Computed values

r2SCAN+rVV10 predicts that a surface Ru atom (bonded to 6 Al and 4 Ru, and to O of the adsorbate; 0.1 Å above the adsorbate-free surface's top heavy atom) beside reacted MoO2Cl2 (split into Cl2MoO (on Al and Ru) and O (on Al and Ru)) on clean (110)-oriented RuAl surface (adsorbed at an areal density of 1.00/nm²) (remark: other products may be lower) has a shortest bond length Ru-Al of 2.52 Å, a longest bond length Ru-Al of 2.70 Å, a shortest bond length Ru-Ru of 2.84 Å, a longest bond length Ru-Ru of 3.09 Å and a bond length Ru-O (to the adsorbate) of 2.23 Å.